* the gas-phase dissociative ionization e⁻ + BCl2(O2CH) → BCl2 + O2CH⁺ (rearranged) + 2 e⁻: B2GP-PLYP-D3(BJ)//ωB97X-D3(BJ) (remark: not checked against measurements) thermochemical threshold energy at 0 K 13.05 eV
* added Na atom in a-In2O3, q = +1 e, Fermi level in mid-gap, arithmetic mean over the global-minimum sites of the cells: PBEsol on r²SCAN geometries (remark: not checked against measurements; a learned potential made the glass) solution energy (against bulk Na) -2.40 eV, solution energy (against a free Na atom) -3.56 eV
* SiN* → N* + Si* on Al-terminated RuAl(100): rev-vdW-DF2 (remark: not checked against measurements) reaction energy (each species adsorbed separately) 0.26 eV
* TiSi2 in Fddd, (010) surface, outer planes as cut: Si/Ti/Si/Si at depths of 0.0/0.7/1.4/2.1 Å, axes: 4.8 × 8.3 × 8.5 Å: RPBE//rev-vdW-DF2 (remark: not checked against measurements) surface energy 1.70 J/m2